First-principles data

NiPd3Si4 (P2_1/m); PBEsol+DMFT at 600 K with a fixed double counting; proportion of states on the magnetic ions at the poorer edge of the DMFT band gap, defined as 0 if the gap is absent or set by a broad band 0.00 %
NbFeGe (P4/nmm), double counting: fixed, bands: pbesol, kelvin: 600; PBEsol+DMFT at 600 K with a fixed double counting; proportion of states on the magnetic ions at the poorer edge of the DMFT band gap, defined as 0 if the gap is absent or set by a broad band 0.00 %
Fe6GaGe (Fm-3m), double counting: fixed, kelvin: 1200; r2SCAN+DMFT at 1200 K with a fixed double counting; proportion of states on the magnetic ions at the poorer edge of the DMFT band gap, defined as 0 if the gap is absent or set by a broad band 0.00 %
V3CrNi8 (Fmmm), double counting: fixed, bands: r2scan, kelvin: 600; r2SCAN+DMFT at 600 K with a fixed double counting; proportion of states on the magnetic ions at the poorer edge of the DMFT band gap, defined as 0 if the gap is absent or set by a broad band 0.00 %
CaCoN (P4_2/mmc), double counting: following, bands: r2scan, kelvin: 600; r2SCAN+DMFT at 600 K; proportion of states on the magnetic ions at the poorer edge of the DMFT band gap, defined as 0 if the gap is absent or set by a broad band 0.00 %
W3CrPt8 (Pmmm); r2SCAN+DMFT at 600 K with a fixed double counting; proportion of states on the magnetic ions at the poorer edge of the DMFT band gap, defined as 0 if the gap is absent or set by a broad band 0.00 %
Mn2FeB2 (P4/mbm), double counting: fixed, bands: pbesol, kelvin: 600; PBEsol+DMFT at 600 K with a fixed double counting; proportion of states on the magnetic ions at the poorer edge of the DMFT band gap, defined as 0 if the gap is absent or set by a broad band 0.00 %
CoPd2Se2 (Ibam), double counting: fixed, bands: r2scan, kelvin: 600; r2SCAN+DMFT at 600 K with a fixed double counting; proportion of states on the magnetic ions at the poorer edge of the DMFT band gap, defined as 0 if the gap is absent or set by a broad band 0.00 %